* tetragonal LaSi2NbO8 (space group I-4m2): GGA-PBE volume per atom 12 Å³/atom
* cubic Sr2HfTiO6 (space group Fm-3m): DFT-LDA (remark: doubtful: it includes the strain energy of another functional's geometry) relative total energy (Amm2 phase taken as zero) -13.68 meV per atom